First-principles data

| Crystal | Symmetry | Case | Method | Computed smallest direct gap [eV] |
|---|---|---|---|---|
| Sr2Si3GeO10 | P-1 | on the lattice of Ca2Si3GeO10 | DD-r2SCANH | 8.490 |
| monoclinic Ca2HfSnO6 | C2/m | - | HSE06 | 5.871 |